According to r²SCAN, an Al substitutional on Ge in GeSiN<sub>2</sub>O (space group Cc) (25% Al substitution) has a net spin moment of the cell of 1 μB and a largest spin moment on one atom of 0.201 μB.
According to HSE06@PBE, a (110)-oriented film of indium antimonide (film thickness ~12 Å) has an ionization energy of 4.77 eV.
At the PBE+D3 level, the (100) surface of MgCdHg<sub>3</sub>S<sub>5</sub> (space group Imm2) (8.3 Å thin film) (remark: doubtful: it includes the strain energy of another functional's geometry) shows a surface energy of 0.46 J/m2.
At the PBE level, Sn<sub>4</sub>S<sub>5</sub>Te<sub>3</sub> (space group R3m) shows a volume of 28.5 Å³/atom.